Computed values

CCSD(T)//ωB97X-D3(BJ) predicts that the gas-phase ion-pair formation e⁻ + Hf(OMe) → Hf⁺ + OCH3⁻ + e⁻ (remark: not checked against measurements; an atom's spin-orbit lowering may be too small) has a thermochemical threshold at 0 K of 10.22 eV.
PBE0-D3(BJ)//ωB97X-D3(BJ) predicts that the gas-phase dissociative electron attachment e⁻ + AlMe2(StBu) → AlMe2 + StBu⁻ (remark: not checked against measurements) has a thermochemical threshold at 0 K of 1.93 eV.
CCSD(T)//ωB97X-D3(BJ) predicts that the O⁻ + RuBr⁺ ion-pair channel of gas-phase RuOBr under electron impact (remark: not checked against measurements; some of this molecule's thresholds have a large triples correction; a ground state's spin is unsure) has a thermochemical threshold at 0 K of 11.40 eV.
r2SCAN-D4//ωB97X-D3(BJ) gives the dissociative attachment process e + CF$_{3}$CH$_{2}$I → F⁻ + CH$_{2}$ICF$_{2}$ in the gas phase (parent molecule: 1,1,1-trifluoro-2-iodoethane) (remark: not checked against measurements) a thermochemical threshold at 0 K of 1.68 eV.
B2GP-PLYP-D3(BJ)//ωB97X-D3(BJ) gives the gas-phase dissociative ionization e⁻ + GaMe(OtBu) → Ga(OtBu)⁺ + CH3 + 2 e⁻ (remark: not checked against measurements) a thermochemical threshold at 0 K of 9.64 eV.
PBE0-D3(BJ)//ωB97X-D3(BJ) gives the gas-phase dissociative ionization e⁻ + BMe2(OH2) → BMe2⁺ + H2O + 2 e⁻ (remark: not checked against measurements) a thermochemical threshold at 0 K of 6.30 eV.
PBE0-D3(BJ)//ωB97X-D3(BJ) gives the dissociative attachment process e + LaI$_{3}$ → I⁻ + LaI$_{2}$ in the gas phase (remark: not checked against measurements) a thermochemical threshold at 0 K of 0.90 eV.
ωB97M-V//ωB97X-D3(BJ) predicts that the dissociative attachment of a free electron to AsO$_{2}$Br (gas phase, products AsOBr⁻ and O) (remark: not checked against measurements) has a thermochemical threshold at 0 K of 0.90 eV.